r2SCAN gives Si: silicon with 1 B and 2 Sb added, and 2 Si removed, structure d9a023 an energy referenced to the starting point of -0.28 eV.